Relaxed structures from a DFT study of a Mo vacancy near the interface of amorphous HfO2 on monolayer MoS2

They can include metastable forms and reference structures, such as a clean host or a free molecule. Learned potentials proposed many of the starting structures, and made any amorphous part.

A periodic cell (H8Hf46Mo15O96S32, charge -3, net moment 1 μB), relaxed in r2SCAN+rVV10:
197
Lattice="12.6898 0 0 0 10.9897 0 0 0 19.6023" pbc="T T T"
S 9.211 9.961 1.437
S 1.269 1.669 1.524
S 4.445 1.722 1.506
S 7.615 1.703 1.498
S 10.781 1.684 1.515
S 2.822 4.394 1.533
S 6.011 4.437 1.517
S 9.196 4.401 1.544
S 12.332 4.355 1.533
S 1.203 7.08 1.495
S 10.758 7.113 1.472
S 4.336 7.228 1.526
S 7.573 7.179 1.479
S 2.905 10.004 1.506
S 6.024 9.99 1.5
S 0.041 9.717 2.019
Mo 5.977 6.293 3.043
Mo 10.696 8.944 3.008
Mo 7.601 9.038 3.009
Mo 2.879 0.824 3.078
Mo 6.036 0.805 3.062
Mo 9.193 0.762 3.054
Mo 12.347 0.842 3.088
Mo 1.248 3.479 3.097
Mo 4.448 3.524 3.076
Mo 7.595 3.529 3.075
Mo 10.749 3.473 3.121
Mo 2.775 6.215 3.063
Mo 12.311 6.189 3.056
Mo 9.158 6.252 3.055
Mo 4.446 9.097 3.057
S 0.033 9.684 4.064
S 1.266 1.651 4.638
S 4.466 1.714 4.634
S 7.608 1.694 4.628
S 2.853 4.41 4.643
S 6.009 4.483 4.618
S 1.224 7.09 4.591
S 4.362 7.229 4.578
S 7.563 7.215 4.578
S 10.749 7.159 4.593
S 9.19 9.884 4.553
S 2.919 9.998 4.624
S 6.054 9.953 4.612
S 10.737 1.617 4.691
S 9.157 4.444 4.65
S 12.343 4.401 4.651
H 8.957 10.098 6.628
H 11.467 7.368 6.723
H 8.993 3.3 7.127
O 11.947 10.533 7.186
O 2.551 1.986 7.283
H 6.318 5.362 7.327
Hf 10.774 1.074 7.448
O 12.082 2.486 7.417
O 12.187 7.426 7.375
O 9.173 10.676 7.378
O 1.603 4.662 7.642
O 6.724 6.212 7.556
O 3.684 6.5 7.645
O 5.353 3.76 7.788
O 4.333 9.668 7.842
O 8.936 2.746 7.927
O 1.927 9.66 7.986
Hf 3.612 4.609 8.236
Hf 3.125 0.395 8.278
O 5.196 0.977 8.254
Hf 1.073 2.757 8.374
O 11.04 4.881 8.365
Hf 12.68 9.192 8.389
Hf 0.113 5.732 8.539
O 7.584 8.867 8.488
Hf 6.62 2.49 8.633
Hf 3.276 8.1 8.636
Hf 6.004 10.106 8.838
O 1.32 7.397 9.081
O 7.519 0.573 9.248
O 1.06 0.988 9.289
Hf 7.217 6.93 9.257
O 10.495 0.626 9.39
O 9.132 6.33 9.424
O 10.733 8.756 9.421
Hf 9.128 9.967 9.382
O 3.01 3.112 9.608
O 7.478 4.325 9.567
Hf 9.615 4.293 9.598
O 5.318 7.971 9.588
O 0.635 4.167 9.941
O 3.706 5.473 10.142
O 3.196 0.079 10.298
O 12.192 6.451 10.429
O 0.47 9.595 10.365
O 5.977 2.438 10.509
O 11.145 3.102 10.577
O 3.078 8.197 10.774
O 5.822 10.469 10.777
Hf 10.228 7.259 10.935
O 8.462 8.442 10.854
O 8.585 2.555 10.983
O 6.523 6.132 11.111
Hf 1.193 0.417 11.183
Hf 0.895 7.82 11.179
Hf 10.337 1.462 11.279
Hf 4.637 6.86 11.304
O 8.902 10.837 11.301
Hf 7.13 0.97 11.413
Hf 2.92 3.942 11.427
O 10.266 5.244 11.387
Hf 6.852 4.066 11.551
Hf 12.206 4.591 11.627
Hf 4.058 10.089 11.838
O 1.507 5.406 11.969
O 1.801 2.215 12.087
O 11.66 8.16 12.13
O 12.067 0.667 12.176
O 4.884 4.181 12.259
O 5.257 8.512 12.483
O 2.109 10.169 12.497
Hf 8.276 9.206 12.759
O 4.575 0.515 13.046
O 6.883 2.347 13.026
O 8.213 4.591 13.027
O 9.303 7.306 12.994
O 1.529 7.822 13.047
O 3.769 6.471 13.146
O 7.17 10.8 13.185
O 9.832 1.619 13.271
O 12.334 3.514 13.364
O 9.974 9.749 13.511
O 2.785 3.962 13.67
O 12.219 6.091 13.682
Hf 1.798 6.012 14.009
Hf 11.197 0.286 14.127
Hf 1.34 2.522 14.134
Hf 11.076 7.87 14.069
O 6.045 5.877 14.174
Hf 8.559 2.935 14.283
Hf 5.05 7.675 14.338
Hf 4.649 4.407 14.438
Hf 8.081 6.206 14.394
O 7.213 8.233 14.386
Hf 1.629 9.38 14.397
Hf 5.926 0.803 14.456
O 12.277 9.523 14.532
O 1.732 0.466 14.659
O 3.579 9.02 14.854
O 4.806 2.431 15.103
O 10.027 6.103 15.145
Hf 11.589 4.714 15.192
O 12.461 1.682 15.327
O 0.958 4.494 15.33
O 10.215 3.196 15.443
O 1.358 7.468 15.4
O 7.55 1.713 15.541
O 7.836 4.454 15.502
O 3.455 5.766 15.472
O 5.731 10.222 15.677
O 10.208 0.454 15.793
O 9.963 8.632 15.873
O 2.275 2.525 16.09
O 5.273 7.718 16.346
O 12.012 6.461 16.466
O 7.878 6.85 16.461
O 5.309 4.441 16.563
Hf 7.109 8.802 16.625
O 1.66 9.607 16.65
Hf 1.302 0.646 16.709
Hf 3.935 9.445 16.87
Hf 11.245 2.009 17.034
Hf 4.25 2.393 17.079
Hf 10.198 7.05 17.134
O 8.105 10.456 17.112
O 11.854 4.002 17.153
O 3.367 0.463 17.255
Hf 1.249 3.91 17.301
Hf 7.223 4.998 17.333
Hf 0.853 7.66 17.291
O 12.092 0.049 17.388
Hf 10.273 10.119 17.366
Hf 7.751 1.466 17.528
Hf 3.824 5.921 17.459
O 1.665 5.846 17.817
O 3.079 7.842 17.769
O 5.809 1.522 17.88
O 11.621 8.421 17.931
O 0.559 2.13 17.984
O 3.272 3.923 18.023
O 7.87 3.358 18.095
O 5.688 9.271 18.147
O 9.766 1.182 18.163
O 9.171 5.599 18.21
O 8.949 8.45 18.239
O 5.684 6.005 18.492
H 9.51 4.915 18.805
H 5.866 9.91 18.857
H 5.803 6.599 19.246
H 8.803 8.291 19.181

A periodic cell (H8Hf46Mo15O96S32, charge -3, net moment 1 μB), relaxed in r2SCAN+rVV10:
197
Lattice="12.6898 0 0 0 10.9897 0 0 0 19.6023" pbc="T T T"
S 12.274 9.868 1.384
S 1.28 1.481 1.539
S 4.433 1.476 1.527
S 7.589 1.518 1.514
S 10.772 1.553 1.547
S 6.04 4.229 1.53
S 12.409 4.195 1.537
S 9.239 4.252 1.535
S 4.431 6.984 1.547
S 7.64 7.008 1.494
S 10.875 6.994 1.482
S 5.996 9.774 1.524
S 9.166 9.818 1.47
S 2.887 4.188 1.583
S 1.325 6.916 1.553
S 2.48 9.516 2.168
Mo 9.242 6.106 3.044
Mo 7.609 8.86 3.039
Mo 10.795 8.891 2.964
Mo 6.019 0.583 3.1
Mo 9.173 0.616 3.065
Mo 12.348 0.613 3.066
Mo 2.87 0.67 3.134
Mo 1.284 3.287 3.124
Mo 4.491 3.285 3.115
Mo 7.634 3.349 3.077
Mo 10.792 3.347 3.119
Mo 2.915 6.008 3.119
Mo 12.454 6.029 3.063
Mo 6.061 6.075 3.068
Mo 4.555 8.778 3.123
S 2.56 9.525 4.213
S 10.859 7.056 4.541
S 9.216 9.728 4.541
S 12.382 9.709 4.458
S 7.606 1.524 4.643
S 6.073 4.263 4.639
S 9.209 4.302 4.643
S 1.326 6.882 4.649
S 7.66 7.025 4.59
S 1.228 1.455 4.665
S 4.468 1.476 4.709
S 10.747 1.496 4.662
S 2.912 4.191 4.679
S 12.397 4.249 4.66
S 4.492 6.953 4.657
S 6.071 9.746 4.685
H 8.99 10.118 6.618
H 11.517 7.438 6.66
H 8.955 3.379 7.12
O 2.514 2.043 7.278
O 11.934 10.683 7.316
O 12.038 2.576 7.422
H 6.293 5.415 7.356
O 12.187 7.499 7.364
O 9.162 10.722 7.358
Hf 10.711 1.179 7.459
O 1.589 4.728 7.645
O 6.696 6.271 7.574
O 3.661 6.575 7.668
O 5.332 3.83 7.805
O 4.309 9.759 7.823
O 8.907 2.814 7.915
O 1.915 9.747 7.969
Hf 3.105 0.492 8.32
O 5.169 1.056 8.281
Hf 3.591 4.676 8.251
Hf 1.036 2.827 8.367
O 11.021 4.962 8.366
Hf 12.665 9.264 8.385
Hf 0.101 5.806 8.539
O 7.563 8.935 8.491
Hf 6.602 2.559 8.645
Hf 3.258 8.185 8.639
Hf 5.982 10.175 8.838
O 1.313 7.467 9.087
O 7.499 0.635 9.245
O 1.063 1.077 9.315
Hf 7.203 7.004 9.264
O 10.421 0.724 9.4
O 9.114 6.396 9.428
O 10.719 8.826 9.426
Hf 9.111 10.034 9.379
O 2.994 3.167 9.611
O 7.471 4.378 9.575
Hf 9.607 4.363 9.603
O 5.299 8.052 9.584
O 0.601 4.233 9.926
O 3.704 5.52 10.159
O 3.182 0.141 10.327
O 12.188 6.519 10.434
O 0.457 9.667 10.358
O 5.964 2.5 10.522
O 11.125 3.165 10.588
O 3.066 8.264 10.774
O 5.801 10.532 10.781
Hf 10.219 7.326 10.935
O 8.447 8.501 10.855
O 8.563 2.613 11.004
O 6.506 6.192 11.109
Hf 1.177 0.481 11.198
Hf 0.881 7.897 11.178
Hf 10.317 1.525 11.292
Hf 4.623 6.932 11.297
O 8.882 10.892 11.309
Hf 7.114 1.026 11.422
Hf 2.935 3.984 11.442
O 10.258 5.312 11.383
Hf 6.85 4.123 11.56
Hf 12.201 4.652 11.629
Hf 4.048 10.147 11.86
O 1.508 5.43 11.973
O 1.799 2.267 12.1
O 11.649 8.226 12.133
O 12.05 0.724 12.183
O 4.886 4.214 12.277
O 5.252 8.566 12.49
O 2.088 10.213 12.5
Hf 8.265 9.259 12.761
O 6.873 2.396 13.043
O 8.214 4.639 13.033
O 9.293 7.359 12.995
O 1.522 7.864 13.043
O 4.559 0.575 13.064
O 3.764 6.519 13.132
O 7.151 10.847 13.188
O 9.817 1.663 13.287
O 12.327 3.564 13.365
O 9.961 9.8 13.517
O 2.789 4.008 13.684
O 12.212 6.137 13.671
Hf 1.798 6.055 14.003
Hf 11.185 0.333 14.137
Hf 1.335 2.572 14.142
Hf 11.066 7.917 14.072
O 6.043 5.919 14.17
Hf 8.55 2.981 14.293
Hf 5.042 7.71 14.338
Hf 4.653 4.445 14.447
Hf 8.075 6.253 14.398
O 7.204 8.278 14.394
Hf 1.619 9.425 14.396
Hf 5.922 0.853 14.466
O 12.269 9.567 14.535
O 1.727 0.514 14.664
O 3.577 9.069 14.84
O 4.799 2.471 15.118
O 10.021 6.142 15.14
Hf 11.587 4.755 15.185
O 12.455 1.736 15.326
O 0.958 4.54 15.33
O 1.364 7.514 15.392
O 10.208 3.242 15.451
O 7.825 4.498 15.506
O 3.465 5.828 15.466
O 7.547 1.752 15.554
O 5.728 10.266 15.681
O 10.2 0.496 15.806
O 9.951 8.674 15.875
O 2.273 2.57 16.101
O 5.266 7.758 16.349
O 12.012 6.506 16.442
O 7.875 6.889 16.468
O 5.307 4.484 16.563
Hf 7.111 8.842 16.623
O 1.663 9.652 16.642
Hf 1.299 0.694 16.712
Hf 3.933 9.493 16.852
Hf 11.242 2.055 17.038
Hf 4.247 2.444 17.09
Hf 10.198 7.087 17.126
O 8.106 10.489 17.134
O 11.852 4.051 17.152
O 3.363 0.503 17.28
Hf 1.244 3.959 17.305
Hf 7.23 5.032 17.343
Hf 0.847 7.709 17.276
O 12.099 0.092 17.367
Hf 10.286 10.158 17.386
Hf 7.752 1.499 17.54
Hf 3.829 5.976 17.457
O 1.664 5.901 17.809
O 3.083 7.902 17.788
O 5.805 1.569 17.889
O 11.624 8.453 17.903
O 0.555 2.178 17.99
O 3.27 3.982 18.025
O 7.874 3.39 18.104
O 5.682 9.324 18.138
O 9.771 1.222 18.174
O 9.18 5.629 18.21
O 8.964 8.479 18.245
O 5.691 6.02 18.496
H 9.526 4.941 18.795
H 5.882 9.972 18.83
H 8.836 8.34 19.193
H 5.8 6.551 19.299

A periodic cell (H8Hf46Mo15O96S32, charge -4), relaxed in r2SCAN+rVV10:
197
Lattice="12.6898 0 0 0 10.9897 0 0 0 19.6023" pbc="T T T"
S 9.265 10.02 1.375
S 12.546 9.964 1.424
S 1.452 1.715 1.518
S 4.582 1.768 1.534
S 7.716 1.761 1.493
S 10.878 1.794 1.453
S 12.511 4.396 1.531
S 10.926 7.125 1.45
S 1.379 7.161 1.546
S 7.713 7.217 1.502
S 6.11 10.014 1.535
S 2.978 4.47 1.592
S 6.146 4.484 1.559
S 9.33 4.465 1.552
S 4.5 7.255 1.588
S 3.012 10.009 1.568
Mo 10.84 9.031 2.869
Mo 9.32 0.822 3.007
Mo 12.44 0.864 2.959
Mo 7.733 9.093 3.01
Mo 3.038 0.828 3.092
Mo 6.167 0.847 3.084
Mo 1.393 3.505 3.114
Mo 10.895 3.528 3.106
Mo 4.587 3.56 3.121
Mo 7.743 3.574 3.09
Mo 12.505 6.226 3.052
Mo 2.964 6.283 3.145
Mo 6.139 6.333 3.094
Mo 9.325 6.314 3.059
Mo 4.585 9.091 3.129
S 0.39 9.611 3.38
S 10.955 7.286 4.54
S 9.388 9.937 4.491
S 1.348 1.61 4.595
S 10.891 1.629 4.633
S 7.768 1.73 4.625
S 12.486 4.436 4.65
S 7.749 7.277 4.599
S 6.209 9.996 4.647
S 4.6 1.74 4.663
S 2.99 4.433 4.697
S 6.172 4.508 4.654
S 9.323 4.499 4.655
S 1.355 7.134 4.67
S 4.549 7.252 4.659
S 3.05 10.046 4.708
H 11.566 7.348 6.629
H 8.963 10.069 6.599
H 8.933 3.296 7.121
O 11.94 10.508 7.222
O 2.501 1.93 7.28
H 6.312 5.38 7.255
Hf 10.76 1.041 7.404
O 12.178 7.385 7.393
O 9.143 10.645 7.36
O 12.054 2.46 7.46
O 6.69 6.216 7.56
O 3.655 6.484 7.601
O 1.553 4.624 7.663
O 5.327 3.737 7.764
O 8.875 2.756 7.931
O 4.312 9.605 7.876
O 1.908 9.594 8.012
O 5.159 0.946 8.247
Hf 3.583 4.596 8.171
Hf 3.092 0.33 8.254
Hf 1.061 2.712 8.387
O 11.04 4.826 8.416
Hf 12.665 9.152 8.408
Hf 0.087 5.715 8.54
O 7.545 8.85 8.5
Hf 6.58 2.476 8.623
Hf 3.268 8.03 8.68
Hf 5.976 10.095 8.839
O 1.305 7.343 9.121
O 7.487 0.565 9.24
O 1.039 0.946 9.303
Hf 7.173 6.917 9.267
O 10.446 0.628 9.366
O 9.098 6.3 9.421
O 10.698 8.74 9.427
Hf 9.099 9.956 9.369
O 3.019 3.091 9.565
O 7.422 4.317 9.574
Hf 9.564 4.266 9.612
O 5.272 7.903 9.625
O 0.717 4.121 10.05
O 3.609 5.499 10.079
O 3.169 0.018 10.281
O 12.134 6.419 10.419
O 0.446 9.545 10.386
O 5.936 2.424 10.506
O 11.129 3.095 10.586
O 3.049 8.141 10.841
O 5.805 10.448 10.783
Hf 10.181 7.243 10.935
O 8.428 8.429 10.851
O 8.561 2.548 10.968
O 6.518 6.129 11.131
Hf 1.162 0.37 11.194
Hf 0.867 7.755 11.207
Hf 10.31 1.446 11.262
Hf 2.737 3.956 11.333
O 8.87 10.826 11.291
Hf 7.1 0.964 11.407
O 10.207 5.224 11.407
Hf 4.597 6.744 11.36
Hf 6.783 4.063 11.546
Hf 12.144 4.591 11.648
Hf 4.027 10.019 11.812
O 1.434 5.502 11.975
O 1.752 2.189 12.078
O 11.613 8.124 12.134
O 12.025 0.641 12.17
O 4.796 4.325 12.183
O 5.252 8.466 12.466
O 2.094 10.158 12.518
Hf 8.226 9.197 12.755
O 4.535 0.441 13.049
O 6.811 2.352 13.011
O 8.146 4.584 13.03
O 9.251 7.297 12.999
O 1.458 7.834 13.088
O 3.713 6.502 13.235
O 7.146 10.812 13.191
O 9.786 1.617 13.257
O 12.294 3.51 13.363
O 9.926 9.739 13.505
O 2.709 3.978 13.617
O 12.16 6.083 13.709
Hf 1.733 6.019 14.04
Hf 11.144 0.284 14.128
Hf 1.297 2.519 14.131
Hf 11.021 7.87 14.076
O 5.986 5.895 14.19
Hf 8.502 2.929 14.278
Hf 5.864 0.791 14.449
Hf 4.566 4.44 14.419
Hf 8.029 6.199 14.399
Hf 5.034 7.724 14.352
O 7.184 8.237 14.4
Hf 1.583 9.382 14.419
O 12.226 9.523 14.533
O 1.685 0.465 14.664
O 3.527 9.012 14.884
O 4.744 2.445 15.059
Hf 11.531 4.71 15.216
O 9.974 6.103 15.158
O 12.409 1.678 15.32
O 0.896 4.482 15.338
O 10.16 3.189 15.435
O 1.297 7.467 15.435
O 7.497 1.706 15.531
O 7.787 4.449 15.504
O 3.347 5.692 15.519
O 5.687 10.193 15.666
O 10.159 0.445 15.793
O 9.916 8.628 15.881
O 2.226 2.529 16.082
O 5.225 7.706 16.365
O 11.957 6.441 16.505
O 7.824 6.84 16.465
O 5.254 4.433 16.555
Hf 1.257 0.644 16.714
Hf 7.064 8.793 16.657
O 1.609 9.605 16.675
Hf 3.887 9.437 16.9
Hf 11.196 1.997 17.037
Hf 4.201 2.407 17.05
Hf 10.14 7.047 17.148
O 8.06 10.454 17.104
O 3.322 0.465 17.238
O 11.798 3.985 17.163
Hf 1.196 3.904 17.311
Hf 7.167 4.991 17.34
Hf 0.798 7.654 17.326
O 12.041 0.045 17.387
Hf 10.219 10.116 17.383
Hf 7.698 1.461 17.523
Hf 3.763 5.9 17.485
O 5.753 1.523 17.841
O 1.603 5.835 17.844
O 3.025 7.828 17.781
O 11.559 8.425 17.935
O 0.514 2.12 17.983
O 3.215 3.904 18.032
O 7.82 3.35 18.084
O 9.713 1.179 18.155
O 9.109 5.599 18.219
O 8.875 8.445 18.239
O 5.64 9.278 18.163
O 5.624 5.976 18.507
H 9.435 4.958 18.87
H 5.809 9.836 18.944
H 8.715 8.268 19.179
H 5.704 6.498 19.322

A periodic cell (H8Hf46Mo15O96S32, charge -4), relaxed in r2SCAN+rVV10:
197
Lattice="12.6898 0 0 0 10.9897 0 0 0 19.6023" pbc="T T T"
S 12.319 9.854 1.376
S 1.303 1.464 1.544
S 4.466 1.49 1.506
S 7.623 1.524 1.495
S 10.806 1.549 1.537
S 6.058 4.239 1.516
S 12.428 4.2 1.516
S 9.262 4.25 1.522
S 1.332 6.929 1.518
S 4.427 7.007 1.538
S 7.648 7.021 1.477
S 10.868 6.979 1.453
S 6.037 9.8 1.498
S 9.214 9.815 1.457
S 2.898 4.183 1.565
S 2.513 9.53 2.185
Mo 12.427 6.041 3.04
Mo 6.067 6.089 3.048
Mo 9.249 6.108 3.029
Mo 10.821 8.846 2.951
Mo 7.637 8.88 3.024
Mo 6.055 0.601 3.086
Mo 9.207 0.621 3.053
Mo 12.359 0.594 3.064
Mo 2.936 0.679 3.129
Mo 1.302 3.288 3.11
Mo 4.514 3.293 3.102
Mo 10.822 3.345 3.107
Mo 7.655 3.356 3.059
Mo 2.897 6.006 3.091
Mo 4.603 8.827 3.107
S 2.612 9.549 4.227
S 10.855 7.045 4.538
S 9.259 9.724 4.525
S 12.432 9.695 4.452
S 1.252 1.447 4.641
S 7.639 1.535 4.629
S 6.093 4.28 4.622
S 9.228 4.301 4.626
S 12.416 4.262 4.646
S 1.329 6.921 4.604
S 4.483 6.972 4.618
S 7.665 7.037 4.569
S 4.512 1.496 4.71
S 10.77 1.495 4.661
S 2.922 4.199 4.665
S 6.114 9.769 4.684
H 11.561 7.432 6.615
H 9 10.119 6.593
H 8.934 3.377 7.11
O 2.513 2.047 7.292
H 6.293 5.435 7.306
O 11.94 10.692 7.336
Hf 10.704 1.177 7.429
O 12.187 7.495 7.362
O 9.162 10.705 7.354
O 12.023 2.58 7.452
O 6.689 6.275 7.579
O 1.58 4.724 7.652
O 3.66 6.569 7.672
O 5.327 3.825 7.808
O 4.303 9.754 7.83
O 8.889 2.824 7.914
O 1.911 9.741 7.981
Hf 3.584 4.67 8.24
Hf 3.099 0.488 8.322
O 5.161 1.053 8.29
Hf 1.03 2.825 8.373
O 11.017 4.959 8.379
Hf 12.662 9.258 8.382
Hf 0.094 5.807 8.534
O 7.556 8.93 8.5
Hf 6.597 2.558 8.641
Hf 3.255 8.178 8.642
Hf 5.978 10.174 8.836
O 1.311 7.457 9.096
O 7.493 0.631 9.243
O 1.063 1.076 9.323
Hf 7.196 7 9.267
O 10.4 0.732 9.388
O 9.106 6.391 9.432
O 10.714 8.824 9.43
Hf 9.108 10.034 9.37
O 2.995 3.168 9.616
O 7.461 4.379 9.583
Hf 9.598 4.358 9.603
O 5.291 8.046 9.589
O 0.607 4.231 9.941
O 3.69 5.524 10.156
O 3.178 0.138 10.331
O 12.178 6.517 10.432
O 0.454 9.66 10.362
O 5.961 2.495 10.524
O 11.119 3.165 10.592
O 3.06 8.263 10.781
O 5.798 10.527 10.783
Hf 10.211 7.325 10.937
O 8.441 8.497 10.859
O 8.557 2.611 11.001
O 6.499 6.19 11.115
Hf 1.172 0.475 11.202
Hf 0.875 7.889 11.182
Hf 10.31 1.52 11.283
Hf 4.615 6.925 11.3
O 8.874 10.888 11.307
Hf 7.109 1.023 11.422
Hf 2.913 3.992 11.437
O 10.249 5.31 11.388
Hf 6.839 4.119 11.563
Hf 12.19 4.653 11.63
Hf 4.044 10.142 11.861
O 1.493 5.447 11.978
O 1.79 2.267 12.104
O 11.642 8.219 12.137
O 12.042 0.721 12.179
O 4.871 4.216 12.272
O 5.247 8.563 12.492
O 2.087 10.214 12.508
Hf 8.255 9.254 12.764
O 6.865 2.393 13.045
O 8.205 4.635 13.037
O 9.285 7.356 13
O 4.558 0.565 13.069
O 3.753 6.52 13.135
O 1.514 7.868 13.051
O 7.147 10.846 13.193
O 9.807 1.663 13.282
O 12.321 3.569 13.367
O 9.951 9.798 13.517
O 2.773 4.014 13.684
O 12.204 6.142 13.686
Hf 1.785 6.06 14.012
Hf 11.173 0.336 14.138
Hf 1.324 2.575 14.145
Hf 11.055 7.919 14.079
O 6.034 5.917 14.165
Hf 8.54 2.977 14.302
Hf 5.034 7.709 14.342
Hf 4.639 4.448 14.447
Hf 8.067 6.25 14.402
O 7.195 8.274 14.395
Hf 1.611 9.426 14.405
Hf 5.918 0.849 14.476
O 12.261 9.571 14.53
O 1.719 0.515 14.667
O 3.569 9.066 14.848
O 4.786 2.47 15.111
O 10.013 6.141 15.147
Hf 11.578 4.757 15.195
O 12.443 1.738 15.323
O 0.949 4.542 15.337
O 10.201 3.241 15.449
O 1.345 7.518 15.403
O 7.815 4.497 15.508
O 3.456 5.833 15.466
O 7.538 1.749 15.563
O 5.72 10.261 15.688
O 10.194 0.494 15.806
O 9.949 8.669 15.877
O 2.26 2.573 16.102
O 5.257 7.75 16.348
O 12.003 6.499 16.464
O 7.865 6.883 16.467
O 5.297 4.484 16.553
Hf 7.104 8.835 16.643
O 1.653 9.653 16.648
Hf 1.29 0.694 16.716
Hf 3.931 9.495 16.863
Hf 11.232 2.051 17.041
Hf 4.235 2.448 17.087
Hf 10.188 7.086 17.14
O 8.104 10.488 17.113
O 11.842 4.045 17.154
O 3.354 0.505 17.275
Hf 1.234 3.96 17.316
Hf 0.838 7.71 17.295
O 12.09 0.09 17.359
Hf 7.222 5.029 17.352
Hf 10.276 10.158 17.396
Hf 3.821 5.979 17.462
Hf 7.736 1.488 17.56
O 1.66 5.902 17.801
O 3.074 7.905 17.786
O 5.79 1.576 17.878
O 11.609 8.457 17.906
O 0.544 2.174 17.987
O 3.262 3.985 18.019
O 7.872 3.382 18.09
O 5.676 9.313 18.14
O 9.763 1.214 18.171
O 9.166 5.625 18.21
O 8.935 8.479 18.239
O 5.682 6.014 18.495
H 9.496 4.977 18.85
H 5.865 9.826 18.947
H 8.809 8.365 19.192
H 5.76 6.475 19.345
